Calculated properties

* rhombohedral In4PAsSb2 in #160, +2% biaxial strain in the (0001) plane, other dimensions held: DFT-PBEsol (remark: doubtful) average DOS within approximately ±0.2 eV of the Fermi level 0.052 states/eV per atom
* rhombohedral Sc2Nb2CN3 in #166, -1% biaxial strain in the (0001) plane: DFT (LDA) average DOS within approximately ±0.2 eV of the Fermi level 0.334 states/eV per atom
* monoclinic AuAgPb3 in #5, -4.5% uniaxial strain along [001]: DFT-r2SCAN average DOS within approximately ±0.2 eV of the Fermi level 0.395 states/eV per atom, σ (uniaxial, tension positive) 0.288 GPa
* hexagonal Tl2VCS in #187: DFT-PBEsol average DOS within approximately ±0.2 eV of the Fermi level 0.587 states/eV per atom, spin polarisation in the vicinity of the Fermi level 62.66 %, maximum local spin moment 0.695 μB
* CrFePtNi in P4mm, on the lattice of MoFePtNi: DFT-PBEsol average DOS within approximately ±0.2 eV of the Fermi level 1.060 states/eV per atom, mean Fermi velocity ⟨vF⟩ 2.582 10⁵ m/s, spin polarisation in the vicinity of the Fermi level -11.33 %, maximum local spin moment 2.876 μB
* tetragonal SrHf3O6 in #123, on the lattice of SrTi3O6: DFT-PBEsol average DOS within approximately ±0.2 eV of the Fermi level 0.498 states/eV per atom
* CuInAsCl in R3m: RPBE+D3 (remark: doubtful) average DOS within approximately ±0.2 eV of the Fermi level 0.471 states/eV per atom
* trigonal HfTiRuN3 in #156: DFT (LDA) average DOS within approximately ±0.2 eV of the Fermi level 0.399 states/eV per atom